First-principles data

Task: estimate the ωB97M-V//ωB97X-D3(BJ) result for gaseous Hf(OMe)4(AsH3) (name: (arsine)tetramethoxohafnium).
Answer: As 4p character of the excess-electron orbital in the rearranged anion 56 %, H 1s character of the excess-electron orbital in the rearranged anion 25 %, Hf 5d character of the excess-electron orbital in the rearranged anion 9 %, O 2p character of the excess-electron orbital in the rearranged anion 4 % and excess-electron orbital RMS radius, rearranged anion 2.1 Å

Task: estimate the r2SCAN+rVV10//rev-vdW-DF2 result for the reaction CH2* → CH* + H* on Ir(211) (remark: the same calculation in rev-vdW-DF2 missed its lab check).
Answer: barrier height from the adsorbed reactant to the transition state 0.47 eV

Task: estimate the ωB97M-V/SMD//B3LYP-D4 result for the aqueous cleavage of the Si-N bond of SiF3-NHSiH3 (a cluster model of silicon nitride) by H3PO4 (3 further explicit waters, etchant at 1 mol/L, associative path) (remark: this method missed its lab check; the change with temperature is unreliable; ωB97M-V's Si-N barriers are far below those from measured etch rates).
Answer: free energy of activation ΔG_act (80 °C, max. rise from reactants or any prior minimum) 42.1 kJ/mol, log10 of the reaction rate per bond in 1/s from the Eyring equation at 80 °C with 1 M etchant 6.6, free energy of activation ΔG_act (160 °C, max. rise from reactants or any prior minimum) 57.3 kJ/mol and log10 of the reaction rate per bond in 1/s from the Eyring equation at 160 °C with 1 M etchant 6.1

Task: estimate the r²SCAN result for an oxygen divacancy (Va_O–Va_O) in ZrSiO4 [I4_1/amd, #141] (charge 0) (remark: such values missed their lab check, which had only other elements).
Answer: initial-state Zr 3d core-level binding energy shift relative to the pristine crystal for an atom 1.9 Å from the defect center -0.73 eV and initial-state Zr 3d core-level shift (CLS) in binding energy vs. pristine bulk, mean over 2 atoms 3.4 Å from the defect centre -0.07 eV

Task: estimate the r²SCAN result for an In atom (bonded to 6 O; 3.98 Å from the defect) at an O vacancy (charge 0; the missing O was bonded to 2 In and 2 Zn; nearest metals Zn at 2.1 Å, In at 2.3 Å, Zn at 2.3 Å, In at 2.5 Å and Zn at 2.9 Å) in a-In–Ga–Zn–O with cation ratio In:Ga:Zn = 5:1:6 (remark: not checked against measurements; a learned potential made the glass; it may ionize in a larger cell; with the core hole its sign may differ).
Answer: initial-state contribution to the In 1s binding energy shift from the average over In atoms in the defect-free film 0.04 eV and ΔEB(In 1s, initial state) with respect to the same site in the defect-free cell 0.27 eV

Task: estimate the optB88-vdW//rev-vdW-DF2 result for the reaction SiCl* → Cl* + Si* on Ru/Si-terminated CsCl-type RuSi(110) (remark: the same calculation in rev-vdW-DF2 missed its lab check).
Answer: barrier height from the adsorbed reactant to the transition state 0.79 eV

Task: estimate the ωB97M-V//ωB97X-D3(BJ) result for the gas-phase dissociation IrCl2Br2⁻ → IrClBr2⁻ + Cl (remark: not checked against measurements; a ground state's spin is unsure).
Answer: dissociation energy at 0 K 3.31 eV

Q: What does rev-vdW-DF2 give for a 5-layer stack of WS2 in AbA BcB CbC AcA CaC stacking (sites lettered from the bottom, anions in capitals) (remark: not checked against measurements)?
A: The difference in mean electrostatic potential at the atomic sites (layer 2 minus layer 1, counted from the bottom) is -52.4 mV, the difference in mean electrostatic potential at the atomic sites (layer 3 minus layer 2, counted from the bottom) is 0.1 mV, the difference in mean electrostatic potential at the atomic sites (layer 4 minus layer 3, counted from the bottom) is 60.6 mV and the difference in mean electrostatic potential at the atomic sites (layer 5 minus layer 4, counted from the bottom) is -8.3 mV.

Task: estimate the PBEsol at r2SCAN's lattice result for a H–Al defect pair (H_i–Al_Si) in 4H-SiC (4H polytype, charge 0, Cs symmetry, local vibrational mode: the 3rd highest of 4, mostly of atoms other than the defect's H and Al, in a phonon gap) (remark: its lab check passed, but had no case like this).
Answer: vibrational frequency in the harmonic approximation 715 cm-1

Q: What does r2SCAN on r2SCAN+rVV10 geometries give for a C atom (in C7H11HfO2; bonded to 3 H and O) of the adsorbed product of the step O-Hf(MeCp)2(OMe)* + H2O → O-Hf(MeCp)(OH)(OMe)* + MeCpH (earlier: Hf(MeCp)2Me(OMe) binds at O-H and loses Me as CH4) on silanol-terminated SiO2 (α-cristobalite, (101) face) with 4.9 single ≡Si–OH sites per nm² (coverage 0.61 per nm²) (remark: the product may have lower forms)?
A: The ground-state partial charge on C from Bader analysis is 0.46 e, the Bader atomic charge q(C) in the core-hole final state, hole charge counted is -0.55 e and the increase in the adsorbate's Bader electron population with the core hole (an overestimate of the charge transfer) is 0.08.

Task: estimate the HSE06 result for Cr incorporated on the Ba sublattice in rhombohedral BaTiO3 (with the pure elements as reservoirs) (remark: a hybrid suits this metal reservoir poorly; not checked against measurements).
Answer: defect formation enthalpy with the Fermi energy at midgap 3.40 eV, thermodynamically stable charge state at EF = E_VBM + Eg/2 1 e, formation energy in the +4 charge state with the Fermi level at the valence band maximum -1.86 eV, formation energy in the +3 charge state with the Fermi level at the valence band maximum -1.66 eV, formation energy in the +1 charge state with the Fermi level at the valence band maximum 1.25 eV and formation energy in the 0 charge state with the Fermi level at the valence band maximum 3.97 eV

Q: What does scalar-relativistic LDA give for a single gas-phase pair of neutral Li and Xe atoms (lowest electronic state found, relative to the separate atoms) (remark: not checked against measurements)?
A: The E_int at R = 0.35 Å is 947.2 eV, the E_int at R = 0.4 Å is 686.5 eV, the E_int at R = 0.45 Å is 514.2 eV, the E_int at R = 0.5 Å is 393.4 eV, the E_int at R = 0.6 Å is 237.8 eV and the E_int at R = 0.7 Å is 148.1 eV.

Q: What does transition-state theory on HSE06-D3(BJ)//r2SCAN+rVV10 with a CCSD(T) cluster correction give for the reaction GeCl4(g) + H* → GeCl3* + HCl(g) (exchange with a surface group; the two bonds swap partners) at a surface Si atom on H-terminated Si(110) (1.25 nm² cell) (remark: not checked against measurements)?
A: The log10(k/s⁻¹) from the adsorbed state at 800 °C is 0.6 and the log10(k/s⁻¹) from the adsorbed state at 1000 °C is 2.6.

Task: estimate the rev-vdW-DF2 result for MoCl2 adsorbed on tetragonal MoSi2(110) with mixed Mo/Si termination.
Answer: minimum adsorbate–surface Mo–Si distance 2.35 Å, shortest bond between an Mo atom of the adsorbate and an Mo atom of the surface 2.96 Å, minimum adsorbate–surface Cl–Mo distance 2.56 Å and d_Mo–Cl of the adsorbed species 2.38 Å

Task: estimate the ωB97M-V//ωB97X-D3(BJ) result for the dissociation of gas-phase MoOCl4⁺ into MoCl4⁺ and O (remark: not checked against measurements).
Answer: dissociation energy at 0 K 3.12 eV

Q: What does r2SCAN+rVV10 give for the 180° DW on (21-30) in wurtzite-type Ga0.870Sc0.130N (an IDB* with a kink every 2½ cells, whose step moves those kinks, one random arrangement of 216 sites) (remark: not checked against measurements)?
A: The domain wall formation energy (DWE) is 314 mJ/m².